According to DFT-r2SCAN, the recoil ejection of HF from the surface of initially bare amorphous HfO2, then modified (added HF: 10.0 per nm²) (kick along the outward normal to the group HF as a whole, which has 1 F-Hf bond to the surface and whose F lies 1.84 Å below the highest atom, 1.19 nm² cell at 0 K) (remark: not checked against measurements; a learned potential made the glass) has a neutral HF removal energy at frozen geometry of 1.66 eV.
According to RPBE on r2SCAN geometries, the recoil ejection of Si from the surface of initially bare Si(100), with buckled dimers (p(2×2)), then modified (added Cl: 10.2 per nm²) (kick along the outward normal to the Si atom and not to its ligands, which has 1 Si-Si and 3 Si-Cl bonds to the surface or its ligands and lies 1.03 Å below the highest atom, 1.18 nm² cell at 0 K) (remark: the same calculation in r2SCAN missed its lab check on differences between elements' cohesive energies) has an energy required to fully detach neutral Si without re-optimisation of any atomic positions of 11.66 eV.
At the RPBE on r2SCAN geometries level, the recoil ejection of O from the surface of reconstructed variant of F-bearing amorphous Al2O3 (kick along the outward normal to the O atom, which has 3 O-Al bonds to the surface and lies 1.41 Å below the highest atom, 1.11 nm² cell at 0 K) (remark: not checked against measurements; a learned potential made the glass) shows an energy required to fully detach neutral O without re-optimisation of any atomic positions of 9.15 eV.
At the PBEsol on r2SCAN geometries level, the recoil ejection of MoCl from the surface of surface obtained by adding 1.2 Cl atoms per nm² to bare Mo(110) (kick along the outward normal to the group MoCl as a whole with ligands that it shared with its neighbours, which has 10 Mo-Mo and 2 Cl-Mo bonds to the surface and whose Mo lies 1.92 Å below the highest atom, 0.84 nm² cell at 0 K) (remark: the same calculation in r2SCAN missed its lab check on differences between elements' cohesive energies) shows a neutral MoCl removal energy at frozen geometry of 9.79 eV.
At the r2SCAN+rVV10 on r2SCAN geometries level, the recoil ejection of ZnCl2 from the surface of reconstructed OH-terminated amorphous InGaZnO4 after addition of HCl at 6.9 per nm² (kick along the outward normal to the group ZnCl2 as a whole, which has 2 Zn-Cl bonds to the surface and whose Zn lies 2.13 Å below the highest atom, 1.16 nm² cell at 0 K) (remark: not checked against measurements; a learned potential made the glass) shows a neutral ZnCl2 removal energy at frozen geometry of 3.46 eV.
At the DFT-r2SCAN level, the recoil ejection of OH from the surface of α-cristobalite SiO2(101) with 4.9 F per nm², then modified (added HF: 0.6 per nm²) (kick along the outward normal to the group OH as a whole, which has 1 O-Si bond to the surface and whose O lies 0.61 Å below the highest atom, 1.63 nm² cell at 0 K) (remark: not checked against measurements) shows a neutral OH removal energy at frozen geometry of 5.98 eV.
At the RPBE on r2SCAN geometries level, the recoil ejection of AlCl from the surface of surface obtained by adding 7.3 Cl atoms per nm² to bare Al(111) (kick along the outward normal to the group fragment of 1 Al and 1 Cl as a whole with ligands that it shared with its neighbours, which has 8 Al-Al and 1 Cl-Al bonds to the surface and whose Al lies 5.72 Å below the highest atom, 0.83 nm² cell at 0 K) (remark: the same calculation in r2SCAN missed its lab check on differences between elements' cohesive energies) shows a frozen-atom removal energy (to take neutral fragment of 1 Al and 1 Cl far away with every atom frozen) of 1.73 eV.
At the DFT-r2SCAN level, the recoil ejection of Cl from the surface of surface obtained by adding 8.4 Cl atoms per nm² to bare Cu(110) (kick along the outward normal to the Cl atom, which has 3 Cl-Cu bonds to the surface and lies 0.41 Å below the highest atom, 0.72 nm² cell at 0 K) (remark: this method missed its lab check on differences between elements' cohesive energies) shows an energy required to fully detach neutral Cl without re-optimisation of any atomic positions of 3.17 eV.